Calculated properties

ordered Al$_{0.25}$In$_{0.75}$ (Pm-3m) was studied in DFT-PBE, where its E$_{form}$ equals 0.1 eV atom⁻¹. SnGeSeTe (R3m) was studied in DFT (LDA), where its E$_{form}$ equals -0.2 eV atom⁻¹. Within r2SCAN+D3(BJ)-ATM, BiCs$_3$SbBr$_9$ (P3m1) is found to have an E$_{form}$ of -1.6 eV atom⁻¹. Within SevenNet-0 (machine-learned potential), Ge2Bi2Se2Te3 (Cm) is found to have an E$_{form}$ of -0.2 eV atom⁻¹. Zn$_3$Mg$_4$O$_7$ (C2/m) was studied in revPBE (remark: doubtful: it includes the strain energy of another functional's geometry), where its E$_{form}$ equals -2.0 eV atom⁻¹. Ti$_2$HfZrN$_4$ (C2/m) was studied in MACE-MPA-0 (machine-learned potential), where its E$_{form}$ equals -1.7 eV atom⁻¹. Zn$_4$Li$_4$AsP$_3$ (P-43m) was studied in DFT-PBE, where its E$_{form}$ equals -0.6 eV atom⁻¹. Within PET-MAD-S 1.6 (machine-learned potential), AlGa$_3$In$_2$As$_6$ (Cm) is found to have an E$_{form}$ of -0.4 eV atom⁻¹. Ni12AlGaSi2 (I4/mmm) was studied in DFT-PBEsol (remark: doubtful: it includes the strain energy of another functional's geometry), where its E$_{form}$ equals -0.5 eV atom⁻¹. Sn$_2$ZnO$_5$ (Cmcm) was studied in DFT-PBEsol, where its E$_{form}$ equals -1.6 eV atom⁻¹. MgSiO$_3$ (C2/m) was studied in SevenNet-0 (machine-learned potential), where its E$_{form}$ equals -2.8 eV atom⁻¹. When MgSiO3 (enstatite, Pbca) is measured, the formation enthalpy is -1545.6 kJ/mol (298.15 K). Within TPSS, ordered Mo$_{0.5}$W$_{0.5}$S$_3$ (P4cc) (remark: doubtful: it includes the strain energy of another functional's geometry) is found to have an E$_{form}$ of -0.3 eV atom⁻¹. Within DFT (LDA), NbFeSe$_4$ (Cm) (remark: doubtful: it includes the strain energy of another functional's geometry) is found to have an E$_{form}$ of -0.6 eV atom⁻¹. GaRhLi$_2$ (F-43m) was studied in DFT-PBEsol, where its E$_{form}$ equals -0.5 eV atom⁻¹. CsK3Na4Se4 (P-43m) was studied in RPBE (remark: doubtful: it includes the strain energy of another functional's geometry), where its E$_{form}$ equals -0.9 eV atom⁻¹. Within PET-OMat-S (machine-learned potential), BiSbSeTe$_2$ (C2/m) (remark: doubtful: it includes the strain energy of another functional's geometry) is found to have an E$_{form}$ of -0.2 eV atom⁻¹. ordered GaAs$_{0.6}$Sb$_{0.4}$ (Cm) was studied in MACE-MPA-0 (machine-learned potential), where its E$_{form}$ equals -0.3 eV atom⁻¹. Within PET-OMAD-S (machine-learned potential), ordered Si$_{0.5}$Sn$_{0.375}$Ge$_{0.125}$ (P-43m) is found to have an E$_{form}$ of 0.1 eV atom⁻¹. In$_2$Al$_2$Sb$_3$As (Cmm2) was studied in MACE-MPA-0 (machine-learned potential), where its E$_{form}$ equals -0.2 eV atom⁻¹. SnPbSr$_2$O$_6$ (C2/m) was studied in DFT (LDA) (remark: doubtful: it includes the strain energy of another functional's geometry), where its E$_{form}$ equals -2.3 eV atom⁻¹. Within PBE+D4, GaIn$_3$C$_6$N$_{12}$ (R3) (remark: doubtful: it includes the strain energy of another functional's geometry) is found to have an E$_{form}$ of 0.0 eV atom⁻¹. Within PBE+D3(BJ), Bi$_3$SbSeTe$_5$ (Pm) is found to have an E$_{form}$ of -0.2 eV atom⁻¹. Within DFT (LDA), K$_3$S$_2$O (P3) is found to have an E$_{form}$ of -1.3 eV atom⁻¹. Within PET-OMat-S (machine-learned potential), Mn2CuSn (Ama2) is found to have an E$_{form}$ of 0.1 eV atom⁻¹.